crystal, system, functional, E_vac − E_VBM [eV]
silicon disulfide, two-dimensional crystal, HSE06@PBE, 6.19